1. c-indium(III) oxide, complex of N incorporated on the O sublattice and Ga incorporated on the In sublattice, charge +2, spin 1/2, on the In site with 6 O at a mean 2.19 Å, about C1 symmetry, nucleus: In with 6 O at 2.10 to 2.26 Å, 3.15 Å from the atom with the most spin: DD-PBE0 on HSE06 geometries ¹¹⁵In nuclear quadrupole coupling constant 193 MHz, Voronoi spin population of the atom 0.006 electrons